DFT results

Q: What does rev-vdW-DF2 give for the surface reaction CH2CHCH2* → CH2CCH2* + H* on the Ni-terminated δ-Ni2Si(100) surface (axes b < a < c) (remark: this method missed its lab check)?
A: The activation barrier from the adsorbed reactant is 1.20 eV.

Task: estimate the rev-vdW-DF2//r²SCAN+rVV10 result for HfCl4 on clean Cu2O(111) (coverage 0.81 × 10¹⁴ cm⁻², molecular state) (remark: not checked against measurements; partly dissociated, with a bond stretched by over 18%; the gap nearly closes, so it's sensitive to the cell and method; a bond of the surface opens).
Answer: adsorption energy (negative if bound) -3.24 eV

Q: What does PBEsol + Boltzmann transport with a constant mean free path give for δ-AuSn (space group P63/mmc) (r2SCAN structure) (remark: not checked against measurements)?
A: The transverse orbital magnetoresistance Δρ/ρ (averaged over three axes, with field times mean free path at 100 T nm) is 0.80 %, the transverse orbital magnetoresistance Δρ/ρ (averaged over three axes, with field times mean free path at 1000 T nm) is 28 %, the longitudinal orbital magnetoresistance Δρ/ρ (averaged over three axes, with field times mean free path at 100 T nm) is 0.39 % and the longitudinal orbital magnetoresistance Δρ/ρ (averaged over three axes, with field times mean free path at 1000 T nm) is 13 %.

Task: estimate the a collision-limit estimate on r²SCAN-D4//PBE0-D3(BJ) result for the gas-phase reaction SbF → Sb + F (remark: not checked against measurements).
Answer: log10 of an upper bound on the high-pressure rate constant in s⁻¹ (200 °C) -30.1, log10 of an upper bound on the high-pressure rate constant in s⁻¹ (300 °C) -22.2 and log10 of an upper bound on the high-pressure rate constant in s⁻¹ (400 °C) -16.7

Q: What does RPBE on rescaled rev-vdW-DF2 geometries give for Cl in place of one Al atom 4.9 Å below the Al/Sc-terminated Al3Sc(111) surface (remark: the same calculation in rev-vdW-DF2 missed its lab check on pure metals)?
A: The substitution energy (Cl taken from gaseous HCl minus ½ H2, Al returned to solid Al) is 2.09 eV.

Q: What does r²SCAN+rVV10 give for the reaction RuCpEt(CO)2 → Ru(C5H5)Et(CO)* + CO* (RuCpEt(CO)2 = dicarbonyl(cyclopentadienyl)(ethyl)ruthenium) on clean tungsten (110) surface (supercell area of 1.13 nm²) (remark: this method missed its lab check on barriers; a higher saddle may lie on the way; an unconfirmed saddle)?
A: The activation barrier (from the adsorbed state) is 0.25 eV and the transition-state energy (relative to the separated reactants) is -4.26 eV.

Task: estimate the r2SCAN result for an O atom (bonded to 2 In and 2 Ga; 2.74 Å from the defect) at an O vacancy holding two H (charge 0; as two H on metals; the missing O was bonded to 3 In; nearest metals In at 2.1 Å, In at 2.1 Å, In at 2.1 Å, Ga at 3.2 Å and Zn at 3.7 Å) in amorphous In-Ga-Zn oxide (In:Ga:Zn = 1:2:1) (remark: such values missed their lab check; a learned potential made the glass).
Answer: quadrupole coupling C_Q of ¹⁷O -2.26 MHz and field-gradient asymmetry η 0.84

Task: estimate the r2SCAN result for a Ga atom (bonded to 4 O at 1.83 to 1.90 Å) in amorphous In-Ga-Zn-O (In:Ga:Zn = 2:3:1) (quenched sample no. 2, free of defects) (remark: such values missed their lab check; a learned potential made the glass).
Answer: quadrupole coupling C_Q of ⁷¹Ga 10.7 MHz and field-gradient asymmetry η 0.69

Q: What does DD-PBE0 on HSE06 geometries give for interstitial N next to interstitial O in 4H-SiC (space group P63mc) (4H polytype, charge +2, spin 1/2, about Cs symmetry, nucleus: N with 2 C at 1.39 to 1.43 Å and 1 Si at 1.68 Å, part of the defect and with the most spin)?
A: The isotropic ¹⁴N hyperfine coupling a is 14.5 MHz, the axial ¹⁴N hyperfine coupling b (A∥ = a + 2b) is 19.1 MHz, the quadrupole coupling eQVzz/h of ¹⁴N is 2.73 MHz and the net spin on the atom (in its Voronoi cell) is 0.322 electrons.

Task: estimate the r²SCAN+rVV10 result for TiI4 adsorbed on Ru(0001), with a quarter layer of O in hcp hollows (2×2) (coverage 0.99 per nm², intact) (remark: partly dissociated, with a bond stretched by over 18%; at best metastable, as a reacted form is lower in r2SCAN+rVV10; a bond of the surface opens).
Answer: shortest bond from adsorbate Ti to surface Ru 2.94 Å, shortest bond from adsorbate I to surface Ru 2.70 Å, shortest bond from adsorbate Ti to surface O 1.77 Å and largest change in I-Ti bond length on adsorption 0.549 Å

Task: estimate the r2SCAN result for Pt on Si's site next to Sn on Si's site in diamond cubic Si (space group Fd-3m) (net spin 1 μB at charge +1 and 0 μB at charge 0) (remark: the spin is unsure; this method missed its lab check).
Answer: transition level above valence band (+1/0) 0.23 eV and transition level below conduction band (+1/0) 0.54 eV

Task: estimate the PBEsol on rescaled r²SCAN geometries result for a free-standing 0.6 nm diameter [010] nanowire of NiSi (space group Pnma) (8 atoms per repeat, as Ni4Si4, 300 K, current along the wire) (remark: not checked against measurements).
Answer: ballistic conductance 3.77 G₀, ballistic conductance per cross-sectional area 1.03 ×10¹⁵ S/m², ratio to the bulk's ballistic conductance per area 1.79 and ratio to the bulk's conductivity (at the same constant relaxation time) 0.892

Q: What does optB88-vdW//r²SCAN+rVV10 give for the reaction Hf(NMe2)4 → C8H23HfN4* + H* (by C-H scission; Hf(NMe2)4 = tetrakis(dimethylamido)hafnium) on bare Mo(110) (1.12 nm² cell) (remark: r2SCAN+rVV10 missed its lab check on barriers)?
A: The activation barrier (from the adsorbed state) is 0.48 eV and the transition-state energy (relative to the separated reactants) is -2.77 eV.

Q: What does RPBE//r²SCAN+rVV10 give for the reaction Mg(C5H5)2(g) + H* → MgC5H5* + C5H6(g) (exchange with a surface group; the molecule's C atom bonds to the surface group's H atom, and the rest of the molecule stays on the surface) at a surface N atom on H-covered GaN(000-1) (H on three top atoms in four, 1.05 nm² cell) (remark: not checked against measurements)?
A: The adsorption energy before reaction (negative if bound) is 0.51 eV, the reaction energy (from the separated reactants to the separated products) is 0.32 eV and the reaction energy (from the separated reactants to the adsorbed products, before desorption) is 1.66 eV.

Q: What does ωB97X-D3(BJ) give for gaseous Ga(NH2)2⁻ (singlet, anion of: diamidogallium)?
A: The Ga-N distance (center to ligand) is 1.953 Å and the N-Ga-N angle is 95 degrees.

Q: What does r2SCAN give for L21 InAg2La (cell and coordinates from the r²SCAN meta-GGA) (remark: the lattice has imaginary phonons at 295 K in one or more functionals)?
A: The product ρλ of resistivity and mean free path (constant mean free path) is 19.0 ×10⁻¹⁶ Ω m².